Calculated properties

Compound; Case; Theory; Remark; Result
ligand-loss step Al(N(CH3)2)F_ads → AlF_ads + N(CH3)2_ads on the Al/Ru-terminated RuAl(110) slab; -; rev-vdW-DF2; this method puts whole depositions too far uphill; reaction energy E_rxn, non-interacting separate adsorbates 0.25 eV
a-SiO2 surface, OH coverage 4.1 nm⁻²; etch step (*O)2SiF2 + HF(g) + NH3(g) → (*O)SiF3 + *OH + NH3(g) (HF breaking the Si-O back bond, with NH3 as the proton's relay), bonded neighbors of one Si in the initial state: F (1.58 Å), F (1.58 Å), O (1.59 Å), O (1.61 Å), lateral cell area 1.45 nm²; ωB97M-V//r2SCAN+rVV10 with a CCSD(T) cluster correction; "not checked against measurements; one patch of a glass that a learned potential made; one site of one small amorphous model; the product is barely a minimum; the reference surface relaxed to a lower form; the surface is metastable, as it has a lower form"; energy of the adsorbed products relative to the separated reactants, before desorption -0.99 eV
Al(C2H5)2(a) → Al(C2H5)(a) + C2H5(a) at the Al-terminated NiAl(100) surface; -; rev-vdW-DF2; this method puts whole depositions too far uphill; reaction energy E_rxn, non-interacting separate adsorbates -0.82 eV
chlorine transfer from adsorbed SiCl2I2 to the Si-terminated HfSi(210) surface (b < c < a setting) to form adsorbed SiClI2; -; RPBE//rev-vdW-DF2; "not checked against measurements; a pose with a barely broken bond is lower"; reaction energy E_rxn, non-interacting separate adsorbates -1.25 eV
(110) ZnF2 with one additional ZnF2 unit; ligand transfer F* + AlCl(CH3)2 → CH3* + AlFCl(CH3), which hands CH3 to the added Zn atom (originally bonded to 5 F), cell area 1.65 nm²; ωB97M-V//r2SCAN+rVV10; "not checked against measurements; a surface atom is also pulled from its site"; energy of the separated products relative to the most strongly bound state found 2.67 eV
elementary step cyclo[CH(O)CH2CH2CHCHCH2CH2CH]* + O* -> cyclo[C(O)CH2CH2CHCHCH2CH2CH]* + OH* on the Pt(111) surface; -; optB88-vdW//rev-vdW-DF2; not checked against measurements; reaction energy E_rxn, non-interacting separate adsorbates -0.87 eV
a-GeS2; reaction S-S + H2O → S-OH + H-S of one molecule with one S-S bond, bond length 2.02 Å at one typical site, S under attack bonded to 1 S and 1 Ge, leaving S to 1 S and 1 Ge, inclined 105° to the bond; r2SCAN+rVV10; "this method missed its lab check on reaction energies; a learned potential made the glass"; energy of reaction from the separated gas molecule and glass, negative when energetically favored 0.65 eV
reaction Si2H6* → 2 SiH3* on Si-terminated tetragonal MoSi2(112) precovered with 4.0 N(CH3)2 per nm²; A = 1.24 nm²; RPBE//rev-vdW-DF2; "not checked against measurements; an adsorbed state may be short-lived"; reaction energy E_rxn, non-interacting separate adsorbates 0.67 eV
elementary step AlHI* → AlI* + H* on the Al/Cu-terminated θ-CuAl2(101) surface; -; RPBE//rev-vdW-DF2; this method puts whole depositions too far uphill; reaction energy E_rxn, non-interacting separate adsorbates -0.28 eV
Ge(111) covered by 1 ML H (one per top Ge atom); etch step (*Ge)GeF3 + H(g) → *Ge• + GeHF3(g) (H• breaking the last Ge-Ge back bond), cell area 1.25 nm²; r2SCAN+rVV10; not checked against measurements; "ΔEr from isolated reactants to desorbed products -0.77 eV; energy of the adsorbed products relative to the separated reactants, before desorption -1.05 eV; E_des(product) 0.29 eV"
hydroxylated anatase TiO2(001), with 4.7 terminal OH per nm²; "reaction O-H* + O-Ti(C5H5)(NMe2)2* → (O)2Ti(C5H5)(NMe2)* + HNMe2 (later ligand exchange; following O-H* + TiCp(NMe2)3 → O-Ti(C5H5)(NMe2)2* + HNMe2; the grafted Ti is bonded to one O of the surface), 1.28 nm² cell"; rev-vdW-DF2//r2SCAN+rVV10; not checked against measurements; "reaction energy including product desorption 0.09 eV; reaction energy including product desorption, at the best site found -0.01 eV; energy change of reaction up to the adsorbed products 0.14 eV; energy required to desorb the gaseous product -0.05 eV"
formation of Al(N(CH3)2)2Cl* and Ti(CH3)Cl2* from Al(N(CH3)2)2* and Ti(CH3)Cl3* on the Al termination of Al3Ti(110); -; RPBE//rev-vdW-DF2; this method puts whole depositions too far uphill; reaction energy E_rxn, non-interacting separate adsorbates 0.08 eV
(0001) surface of β-Si3N4 terminated by NH2 (6.0 nm⁻²) and NH (6.0 nm⁻²); "etch step (*N)2Si(OH)2 + H2O(g) + H2O(g) → (*N)Si(OH)3 + *NH + H2O(g) (H2O breaking the Si-N back bond, with a second H2O as the proton's relay; once the site has reacted with 1 H2O; the site also has a dative bond to *NH2), in-plane cell area of 1.50 nm²"; rev-vdW-DF2//r2SCAN+rVV10; "not checked against measurements; includes the relief of any strain from the step before; other bonds change too"; "relative energy of the separated products (separated reactants = 0) -0.98 eV; reaction energy ΔEr (free reactants to adsorbed products, desorption excluded) -1.71 eV"
the reaction H2O2* → 2 OH* on Ir(111) precovered with 7.8 CO per nm²; 1.03 nm² cell; r2SCAN+rVV10//rev-vdW-DF2; not checked against measurements; reaction energy E_rxn, non-interacting separate adsorbates -2.33 eV
loss of one H atom from adsorbed CH2CHCH to the surface, forming CHCHCH* and H*, on Al-terminated Ni2Al3(10-11); -; optB88-vdW//rev-vdW-DF2; not checked against measurements; reaction energy E_rxn, non-interacting separate adsorbates -0.31 eV
conversion of the ring species cyclo[CCHCHCHCH]* to cyclo[CCCHCHCH]* with release of H* onto Rh(100); -; RPBE//rev-vdW-DF2; not checked against measurements; reaction energy E_rxn, non-interacting separate adsorbates 0.10 eV